ordered Mo<sub>0.5</sub>W<sub>0.5</sub> (P4/nmm, no. 129), (4,4) superlattice | PET-OMAD-S (machine-learned potential) | bulk modulus K 277 GPa
Hf<sub>2</sub>TaNbSi<sub>2</sub> (Pma2, no. 28), (2,2) superlattice | PET-MAD-S 1.6 (machine-learned potential) | atomic volume 17.2 Å³ per atom
Ta4MnP (P4/mcc) | MACE-MPA-0 (machine-learned potential) | C44 89.41 GPa | maximum zone-centre vibrational frequency of the computational cell 269.8 cm-1 | ν (Hill average) 0.349 | polycrystalline longitudinal sound velocity 5.342 km/s | transverse wave speed c<sub>T</sub> in a polycrystalline solid 2.572 km/s | elastic Debye temperature θ<sub>D</sub> 342.6 K
Ti<sub>2</sub>Pt (I4/mmm, no. 139) | PBEsol | N(E) within ~0.4 eV of E<sub>F</sub> 0.730 states/eV per atom | polycrystalline shear modulus in the Voigt-Reuss-Hill approximation 79.71 GPa | Hill Young's modulus E<sub>H</sub> 207.9 GPa | C11 260.9 GPa | C12 144.0 GPa | C13 136.7 GPa